Computed values

Q: What does r2SCAN on r2SCAN+rVV10 geometries give for a C atom (bonded to H and 2 C; C-C 1.34 to 1.50 Å; one of 2 alike) of gaseous 1,3-cyclohexadiene (chd) (gas phase, single molecule)?
A: The ground-state QTAIM charge of C is -0.26 e and the Q_Bader of C (final state, incl. core-hole charge) is -1.20 e.

Q: What does rev-vdW-DF2 give for the CH3NH/Ir(111) adsorption system?
A: The smallest bond length between N of the adsorbate and Ir of the surface is 2.11 Å, the intramolecular C–H bond length of the adsorbed species is 1.10 Å, the intramolecular C–N bond length of the adsorbed species is 1.47 Å and the intramolecular N–H bond length of the adsorbed species is 1.03 Å.

Task: estimate the B2GP-PLYP-D3(BJ)//ωB97X-D3(BJ) result for gaseous SiH3(OH) (name: silanol) (remark: not checked against measurements).
Answer: vertical ionization energy 11.65 eV and adiabatic ionisation energy 10.83 eV

Q: What does DFT (r2SCAN) give for a Zn atom (bonded to 4 O; 3.93 Å from the defect) at interstitial H (charge -1; as a hydroxyl; nearest metals Zn at 2.6 Å, In at 2.6 Å, In at 2.7 Å, Ga at 3.0 Å and In at 3.4 Å) in a-InGaZnO4 obtained at a quenching rate of 270 K ps⁻¹ (remark: not checked against measurements; a learned potential made the glass; metals trap two of the electrons, and in HSE06 such forms are almost never as stable as charge +1; without the cell's charged background, about 0.2 eV higher per unit of positive charge; with the core hole its sign may differ)?
A: The Zn 1s binding energy shift in the initial-state approximation, relative to the Zn mean in the pristine film is -0.12 eV and the initial-state ΔBE(Zn 1s) vs. the same atom without the defect is -0.34 eV.

Task: estimate the B2GP-PLYP-D3(BJ)//ωB97X-D3(BJ) result for gaseous GeH(OH)3 (name: trihydroxygermane) (remark: not checked against measurements; the ion is at best metastable).
Answer: EA (adiabatic) -0.36 eV and anion vertical electron detachment energy (VEDE) 1.53 eV

Task: estimate the hybrid DFT (HSE06) result for cation-codoped polar orthorhombic ZrO2 containing Zn (3.12% of cation sites) and W (3.12% of cation sites) (zero stress, single Zr30ZnWO64 SQS, single domain, axis 1 ∥ long axis, axis 3 ∥ P (fluorite reference)) (remark: not checked against measurements).
Answer: C44 84 GPa, C55 72 GPa and C66 107 GPa

Q: What does HISS + transition-state theory with a kT/h prefactor give for oxygen vacancy near the Si4O5N2/Si(001) interface (0.3 Å into the amorphous Si4O5N2 from interface 1, total charge 0, reaction: Si-Si + NH3 → Si-NH2 + H-Si) (remark: one path at one site in one model; an end point may not be fully relaxed; more than one step, with one saddle converged; not checked against measurements)?
A: The log10 kr (s⁻¹, ZPE-corrected, T = 125 °C) is -26.6 and the log10 kr (s⁻¹, ZPE-corrected, T = 400 °C) is -10.3.

Q: What does r2SCAN+rVV10 give for CO/porous h-BN (one molecule, free-standing monolayer, one six-atom ring removed, one H on each of the 6 pore-edge atoms) (in its physisorption well on the way out)?
A: The vertical distance from the center of mass (COM) to the sheet's midplane is 2.49 Å, the in-plane c.m. offset from the middle of the defect is 0.55 Å, the angle between the line from the molecule's O to its C and the normal that points away from the sheet is 85 degrees, the molecular Bader charge is -0.01 e, the shortest C(molecule)–B(sheet) distance is 3.24 Å and the shortest C(molecule)–H(sheet) distance is 2.93 Å.